Calculated properties

NbSi2C3 (P3m1), (11-20) surface, 4.7 Å film by DFT-PBEsol -> surface energy 2.3 J/m2
Pb5S4Se (R-3m), (11-20) surface, 8.4 Å film by DFT-PBE (remark: doubtful: it includes the strain energy of another functional's geometry) -> surface energy 0.3 J/m2
(11-20)-oriented In3P2As surface (#156), 4.3 Å film by r2SCAN+D3(BJ) (remark: doubtful: it includes the strain energy of another functional's geometry) -> surface energy 0.6 J/m2
zinc-blende GaSb (F-43m), (110) surface, 6.6 Å film by PBE+D3(BJ) (remark: doubtful: it includes the strain energy of another functional's geometry) -> surface energy 0.7 J/m2